First-principles data

[rev-vdW-DF2] the reaction AlCl3F* → AlCl3* + F* on Al-terminated γ-TiAl(110) (remark: this method puts whole depositions too far uphill): reaction energy for separately adsorbed reactants and products = 0.04 eV
[optB88-vdW//r2SCAN+rVV10] bare Ru(0001), reaction SiH3(NiPr2) → SiH2(NiPr2)* + H* (SiH3(NiPr2) = (diisopropylamino)silane), 1.01 nm² cell (remark: not checked against measurements; other bonds change too): final-state energy with products adsorbed, relative to reactants at infinite separation = -3.46 eV
[optB88-vdW//rev-vdW-DF2] surface step CH2CCH(ads) → CH2C(ads) + CH(ads) on CsCl-structured RuSi(110) with mixed Ru/Si termination (remark: not checked against measurements): reaction energy for separately adsorbed reactants and products = 0.04 eV
[optB88-vdW//rev-vdW-DF2] the reaction CH4* → CH3* + H* on Mo(111) (remark: not checked against measurements): reaction energy for separately adsorbed reactants and products = -0.31 eV
[RPBE//rev-vdW-DF2] NH3* + O* -> NH2* + OH* step on the Si-terminated tetragonal MoSi2(112) slab (remark: not checked against measurements): reaction energy for separately adsorbed reactants and products = -0.74 eV
[PBE0-D3(BJ) on r2SCAN+rVV10 geometries] Zn2SiO4 glass, reaction Si-O + HF → Si-F + H-O of one molecule with one Si-O bond, single typical site, bond length 1.63 Å, target Si coordination: 4 O, leaving O coordination: 1 Si and 2 Zn, angles to the bond at O: 122°, 129° (remark: the same calculation in r2SCAN+rVV10 missed its lab check on reaction energies; a learned potential made the glass; other bonds change too; the search is unsure in glasses with a metal): energy of reaction from the separated gas molecule and glass, negative when energetically favored = -0.31 eV
[rev-vdW-DF2 on r2SCAN+rVV10 geometries] ZrO2 glass, reaction Zr-O + NH3 → Zr-NH2 + H-O of one molecule with one Zr-O bond, one bond selected for low ETS, r = 2.02 Å, CN(attacked Zr) = 6 O, CN(leaving O) = 3 Zr, θ(Zr–O–Zr) = 130° and 132° relative to the bond (remark: the same calculation in r2SCAN+rVV10 missed its lab check on reaction energies; a learned potential made the glass; other bonds change too; the search is unsure in glasses with a metal; the attacked bond doesn't fully break): energy of reaction from the separated gas molecule and glass, negative when energetically favored = 0.47 eV
[rev-vdW-DF2] surface reaction CuCl(ads) → Cu(ads) + Cl(ads) on Cu(111) (remark: this method puts whole depositions too far uphill): reaction energy for separately adsorbed reactants and products = 0.05 eV